compound  symmetry  method  result
monoclinic C8H10N6O2  P2_1/c, No. 14  r²SCAN + spin-orbit coupling  r²SCAN bandgap including SOC 2.59 eV
hexagonal Sr2LaSi6  P6/mmm, No. 191  r2SCAN meta-GGA  imaginary part of the dielectric constant due to interband transitions at 0.5 eV 87; imaginary part of the dielectric constant due to interband transitions at 0.75 eV 58; imaginary part of the dielectric constant due to interband transitions at 1 eV 42; imaginary part of the dielectric constant due to interband transitions at 1.25 eV 28; imaginary part of the dielectric constant due to interband transitions at 1.5 eV 16; imaginary part of the dielectric constant due to interband transitions at 2 eV 5.9
TaW6Mo  P4/mmm  r2SCAN meta-GGA  minimum tungsten–molybdenum bond distance d_min 2.74 Å; first-neighbor distance r(W–W) 2.74 Å; minimum tantalum–tungsten bond distance d_min 2.76 Å
cubic Y3Al3Cr2O12  Ia-3d, No. 230  HSE06 hybrid DFT  calculated min. direct gap 5.03 eV
monoclinic Rb3DyHo2O6  C2/m, No. 12  r2SCAN meta-GGA  number of 2p electrons per oxygen atom in filled states 5.1; normalized first moment of the occupied O 2p projected density of states about the VBM -1.07 eV
monoclinic Ca2AlRhO6  P2_1/c, No. 14  r2SCAN meta-GGA  Ca 3d partial density of states at the Fermi level per eV per Ca atom 0.039; Al 3p partial density of states at the Fermi level per eV per Al atom 0.029; Rh 4d partial density of states at the Fermi level per eV per Rh atom 1.61; O 2p partial density of states at the Fermi level per eV per O atom 0.25
orthorhombic LiSr2Ge3  Fddd, No. 70  r2SCAN meta-GGA  atomic volume 25 A^3/atom
orthorhombic ScZr2Ru  Imm2, No. 44  r2SCAN meta-GGA  unscreened Drude plasma energy 3.67 eV; smallest principal Drude plasma energy ħω_p 3.46 eV; position of the lowest plasmon resonance 9.45 eV; solar absorptance at zero transmittance 43 %; visible light transmittance of a 10 nm film 20 %; hyperbolic window width 0.00 eV
tetragonal NaLaSe4  P4/nbm, No. 125  HSE06 hybrid DFT  calculated bandgap 1.5 eV
HgCdGe2O6  C2/c  r²SCAN shifted to the HSE06 gap  direct optical absorption onset E_onset at 1 μm⁻¹ 3.80 eV; calculated E_onset − E_g 0.69 eV; direct optical absorption onset E_onset at 10 μm⁻¹ 4.60 eV; absorption coefficient at 589 nm from direct transitions 0.00 per μm; limiting efficiency of a 0.5-micrometre-thick solar cell based on the direct absorption spectrum 0.8 %
rhombohedral Ca3VBr8  R-3m, No. 166  r²SCAN+U+rVV10  in-plane (ab) hole effective mass 13 m_0; effective mass of holes in the c direction 24 m_0
Cs2ZrBr2F4  I4/mmm  r²SCAN+rVV10  n-type DOS effective mass 25 m_0; conduction-band effective DOS at 300 K 3.2e+21 cm^-3; energy separation to the next conduction band 0.00 eV; valence-band hole effective mass 1.1 m_0; hole density-of-states effective mass 4.8 m_0; valence band effective density of states N_v at 300 K 2.7e+20 cm^-3
KAgSe  P63/mmc  r²SCAN+rVV10  electron band mass 0.11 m_0
Ag2Au5Sb  Cmmm  r2SCAN meta-GGA  atomic volume 18 A^3/atom
monoclinic MgCoSi2O6  C2/c, No. 15  r²SCAN+U  number of 3d electrons per cobalt atom in filled states 7.2; normalized first moment of the occupied Co 3d projected density of states about the VBM -2.41 eV; number of 3p electrons per silicon atom in filled states 0.9; normalized first moment of the occupied Si 3p projected density of states about the VBM -5.70 eV; number of 2p electrons per oxygen atom in filled states 5.2; normalized first moment of the occupied O 2p projected density of states about the VBM -3.96 eV
RbNbO(P2O7)  P21/c  HSE06 hybrid DFT  calculated min. direct gap 5.13 eV; calculated SOC-corrected band gap 5.13 eV
Sr3LaCr2O8  Amm2  r²SCAN+U  atomic volume 13 A^3/atom
triclinic Mg2FeMoO6  P1, No. 1  r²SCAN+U  B_0 140 GPa
orthorhombic NbNiB  Cmcm, No. 63  r2SCAN meta-GGA  N(E_F) 0.41 per eV per atom
monoclinic CaFeTaO5  C2/c, No. 15  r²SCAN+U shifted to the HSE06 gap  direct optical absorption onset E_onset at 1 μm⁻¹ 4.40 eV; calculated E_onset − E_g 0.11 eV; direct optical absorption onset E_onset at 10 μm⁻¹ 4.68 eV; absorption coefficient at 589 nm from direct transitions 0.00 per μm; limiting efficiency of a 0.5-micrometre-thick solar cell based on the direct absorption spectrum 0.0 %
monoclinic C8H10Cl2O4Pb2  P2_1/c, No. 14  r²SCAN+rVV10  elastic stiffness C46 1.6 GPa
tetragonal Sr2IrN2  I4/mmm, No. 139  r2SCAN meta-GGA  total magnetic moment per atom 0.0 μB/atom
monoclinic PdSbSe4  C2/m, No. 12  r²SCAN+rVV10  G-modulus 13.2 GPa; Young modulus 35.7 GPa; Poisson's ratio ν 0.35; crystallographic density D_x 6.37 g cm⁻³; incompressibility K 33.7 GPa; A_U 4.7
tetragonal Dy2Ti3Si4  P4_12_12, No. 92  r2SCAN meta-GGA  interband ε_2 averaged over 800–2500 nm 31
TiCoNiSi  F-43m  r2SCAN meta-GGA  L* 70; a* value -1; yellowness (b*) -5; metric chroma C*_ab 5
tetragonal Pt6GaSn  P4/mmm, No. 123  r2SCAN meta-GGA  imaginary part of the dielectric constant due to interband transitions at 0.5 eV 11; imaginary part of the dielectric constant due to interband transitions at 0.75 eV 17; imaginary part of the dielectric constant due to interband transitions at 1 eV 24; imaginary part of the dielectric constant due to interband transitions at 1.25 eV 31; imaginary part of the dielectric constant due to interband transitions at 1.5 eV 32; imaginary part of the dielectric constant due to interband transitions at 2 eV 46
orthorhombic (H3O)LiSO4  Pna2_1, No. 33  r2SCAN meta-GGA  electric field gradient V_zz at Li 0.139 ×10²¹ V/m²; asymmetry parameter of the electric field gradient at Li 0.24; unsigned quadrupole coupling constant (QCC) of Li 0.134 MHz; highest NQR transition frequency for Li 0.068 MHz; electric field gradient V_zz at S -1.78 ×10²¹ V/m²; asymmetry parameter of the electric field gradient at S 0.25
In3TeSe3  R-3  r²SCAN+rVV10  number of 5s electrons per indium atom in filled states 1.2; centroid of the occupied In 5s PDOS (E_F = 0) -6.10 eV; number of 5p electrons per indium atom in filled states 1.6; number of 5s electrons per tellurium atom in filled states 1.7; centroid of the occupied Te 5s PDOS (E_F = 0) -11.77 eV; number of 5p electrons per tellurium atom in filled states 4.2
orthorhombic FrCuInF6  Imma, No. 74  r2SCAN meta-GGA  m_e*[100] 3.7 m_0; electron effective mass along c 25 m_0; effective mass of electrons along the crystallographic b axis 26 m_0
rhombohedral Ba2Pt3RhO12  R-3m, No. 166  r2SCAN meta-GGA  Pt magnetic moment 0.32 μ_B; Rh magnetic moment 0.79 μ_B
LiScPtIn  F-43m  r2SCAN meta-GGA  formation energy per atom -0.9 eV/atom
hexagonal Ta6NiGa2  P-62m, No. 189  r2SCAN meta-GGA  atomic volume 17 A^3/atom